{"formula": "Y2Cr2C3 (yttrium chromium carbide)", "sg": "C2/m, No. 12", "xc": "MS-B86bl", "mean atomic volume [Å^3/atom]": 13.5}